Within r2SCAN+rVV10, UPb2Rb3S6 (C2/m, #12) is found to have a calculated direct band gap of 1.47 eV and a calculated SOC-corrected band gap of 1.24 eV.
PuPa2Sr3P6 (C2/m, #12) was studied in r2SCAN+rVV10, where its closest Pa–P contact distance equals 2.79 Å, its closest Pu–P contact distance equals 2.89 Å and its closest Sr–P contact distance equals 3.03 Å.
Within DFT (r2SCAN), MgLi14Si4 (I-42d, #122) is found to have an effective mass of electrons of 0.39 m_e.
Within r2SCAN+rVV10, GdYH2Br4 (P-6m2) is found to have a Gd 5d orbital occupancy per atom of 1.9, a Gd 4f orbital occupancy per atom of 7.1, a DOS-weighted average of E − E_VBM over occupied Gd 4f states of -3.73 eV, an Y 4d orbital occupancy per atom of 1.8, a H 1s orbital occupancy per atom of 1.2 and a DOS-weighted average of E − E_VBM over occupied H 1s states of -2.22 eV.